DFT results

1. orthorhombic ordered In₀.₆Ga₀.₄As₀.₂Sb₀.₈ (Imm2): HSE06 hybrid DFT (remark: doubtful: the gap is so narrow that the bands may be inverted) mh* (harmonic average over directions) 0.049 m_0
2. cubic Na₃PSe₄, Te incorporated on the Se sublattice (Te_Se), 1 in 16: HSE06 hybrid DFT calculated largest Eg near the Fermi energy 2.020 eV, calculated occupied-unoccupied gap 2.020 eV
3. Ru9Zn7Sb8 (Fm-3m), In substituting for Zn (8-fold site), 1 in 7: HSE06 hybrid DFT energy of substitution 0.87 eV
4. trigonal Nb₃CrAl₂C₂ (P3m1), Sn incorporated on the Al sublattice (Sn_Al) (15-fold site), 1 in 8: HISS average DOS within approximately ±0.4 eV of the Fermi level 0.283 states/eV per atom
5. trigonal SrAlSiH(112̄0) (P3m1), 16.8 Å film: r2SCAN+D3(BJ) IP 4.16 eV
6. YRh2Sn (P63/mmc), Sb substituting for Sn, 1 in 8: r2SCAN meta-GGA cell parameter a 4.453 Å, lattice constant c 9.004 Å, average distance from the dopant site to its 6 nearest neighbors 2.666 Å, atomic volume change ΔΩ/Ω0 -0.029 %
7. D022 VAl₃ (I4/mmm), Be incorporated on the Al sublattice (Be_Al) (site 2 of 2), 1 in 27: HSE06 hybrid DFT energy of substitution 0.71 eV
8. B4PAs2Sb (R3m), Si substituting for B (next to 4 As), 1 in 16: PBEsol+D3 (remark: doubtful: it includes the strain energy of another functional's geometry) energy of substitution 1.69 eV